Calculated properties

When a free-standing (010) slab of polar orthorhombic (Pca21) ZrO<sub>2</sub> with 6 cation layers (2 La_Zr (2nd cation layer) + 1 V_O per 2×1 cell, cell area 54 Å², clean slab, polar axis ∥ [001]) is calculated with r²SCAN on r²SCAN+rVV10 geometries (remark: not checked against measurements), the solution energy (taking up hexagonal La2O3 and giving off monoclinic ZrO2) is -0.030 eV per La and the change on doping in the vacuum-level step (face near the dopants minus far face) is -0.66 eV. When a free-standing (010) film of 6 cation layers cut from polar orthorhombic (Pca21) HfO2 (polar axis c, 2×1 cell, bare, doped with 2 La for Hf and 1 O vacancy per 53 Å² cell, dopants in the outermost cation layer at the face with the higher vacuum level before doping) is calculated with PBEsol on r²SCAN+rVV10 geometries (remark: not checked against measurements; includes a lasting rearrangement of the host), the solution energy (taking up hexagonal La2O3 and giving off monoclinic HfO2) is -0.667 eV per La and the change on doping in the vacuum-level step (face with the higher vacuum level before doping minus face with the lower vacuum level before doping) is -2.21 eV.